DFT results

| crystal | space group | system | theory | remark | result |
|---|---|---|---|---|---|
| LiFe6Si4 (lithium iron silicide) | R-3m | - | LAK | - | average DOS within approximately ±0.4 eV of the Fermi level 0.392 states/eV per atom; spin polarisation of the electronic states near the Fermi level -18.42 %; maximum spin magnetic moment on a single atom 2.424 Bohr magnetons |
| TiTaNb4N6 (titanium tantalum niobium nitride) | P3m1 | - | PBE+SOC | - | average DOS within approximately ±0.4 eV of the Fermi level 0.285 states/eV per atom |
| TaSiC2 | P3m1 | - | DFT (LDA) | - | average DOS within approximately ±0.4 eV of the Fermi level 0.234 states/eV per atom |
| LiAl | R-3m | Mg substituting for Li, under +2% of biaxial strain in the (111) plane, 25% Mg | WC | - | average DOS within approximately ±0.4 eV of the Fermi level 0.320 states/eV per atom |
| rhodium germanide | Pnma | - | DFT-r2SCAN | - | average DOS within approximately ±0.4 eV of the Fermi level 0.414 states/eV per atom |
| YNi2Si2 (yttrium nickel silicide) | I4/mmm | substitutional Ag on the Ni site, 1 out of 10 | AM05 | - | average DOS within approximately ±0.4 eV of the Fermi level 0.569 states/eV per atom |
| TiAl2GaO6 (titanium aluminum gallium oxide) | R3 | - | WC | - | average DOS within approximately ±0.4 eV of the Fermi level 0.340 states/eV per atom; spin polarisation of the electronic states near the Fermi level 98.19 %; maximum spin magnetic moment on a single atom 0.760 Bohr magnetons |
| LiCoAs | P4/nmm | neutral Li-on-As antisite, 24-atom cell | DFT-PBEsol | - | average DOS within approximately ±0.4 eV of the Fermi level 0.509 states/eV per atom |
| CuPt-ordered GaAs0.5Sb0.5 | - | neutral Sb vacancy defect, periodic cell with 28 atoms | DFT-PBE | doubtful | average DOS within approximately ±0.4 eV of the Fermi level 0.136 states/eV per atom |
| Re3WS4Se4 | R3m | - | DFT (LDA) | - | average DOS within approximately ±0.4 eV of the Fermi level 0.392 states/eV per atom |
| dimolybdenum nitride | P63/mmc | neutral C interstitial defect, periodic cell with 24 atoms | DFT-PBE | - | average DOS within approximately ±0.4 eV of the Fermi level 0.527 states/eV per atom |
| Pt2CuAl intermetallic | P4/mmm | substitutional In on the Al site, 1 out of 8 | DFT-PBE | - | average DOS within approximately ±0.4 eV of the Fermi level 0.212 states/eV per atom |
| dicalcium nitride | R-3m | substitutional C on the N site, with 25% carbon | DFT (LDA) | - | average DOS within approximately ±0.4 eV of the Fermi level 0.391 states/eV per atom |
| TiNbVTaO8 | Pm | - | DFT-PBEsol | - | average DOS within approximately ±0.4 eV of the Fermi level 0.411 states/eV per atom; spin polarisation of the electronic states near the Fermi level 46.28 %; maximum spin magnetic moment on a single atom 1.741 Bohr magnetons |
| PtSTe | P-3m1 | substitutional Sb on the Te site, 1 out of 8 | PBE+D3(BJ) | - | average DOS within approximately ±0.4 eV of the Fermi level 0.420 states/eV per atom |
| Al3B3N3Sb2P | P-62m | - | PBE+D3(BJ) | doubtful | average DOS within approximately ±0.4 eV of the Fermi level 0.069 states/eV per atom |